C3H7ClN6 (space group No. 12); r2SCAN+rVV10; energy separation ΔE to the next valence band 0.04 eV
C18H28F6O6Zn (space group P-1); r2SCAN+rVV10; energy separation ΔE to the next valence band 0.22 eV
Sr10Mg5W3Mo2O30 (space group No. 87); DFT (r2SCAN); energy separation ΔE to the next valence band 0.00 eV
RbBa4P3O (space group No. 140); r2SCAN+rVV10; energy separation ΔE to the next valence band 0.00 eV
C18H17N3S2 (space group P21); r2SCAN+rVV10; energy separation ΔE to the next valence band 0.00 eV
Na6OBr4 (space group R-3c); DFT (r2SCAN); energy separation ΔE to the next valence band 0.15 eV
C8H9N3O (space group P-1); r2SCAN+rVV10; energy separation ΔE to the next valence band 0.02 eV
HfOS (space group No. 129); DFT (r2SCAN); energy separation ΔE to the next valence band 0.00 eV
BaIn2O4 (space group No. 227); DFT (r2SCAN); energy separation ΔE to the next valence band 0.00 eV
Mg3SnTe4 (space group P2/c); r2SCAN+rVV10; energy separation ΔE to the next valence band 0.22 eV
HgC12N6H8Br2 (space group P-1); r2SCAN+rVV10; energy separation ΔE to the next valence band 0.33 eV
C18H15Cl3O2 (space group P-1); r2SCAN+rVV10; energy separation ΔE to the next valence band 0.11 eV